DFT (r2SCAN) gives tetragonal Pd7ScGe2 in I4/mmm a plasma frequency of 3.96 eV, a rms Fermi velocity of 5.83 ×10⁵ m/s, a resistivity times mean free path of 19.9 ×10⁻¹⁶ Ω m², a lowest plasma frequency of 3.80 eV, a highest plasma frequency of 4.04 eV and a resistivity times mean free path along best axis of 19.5 ×10⁻¹⁶ Ω m².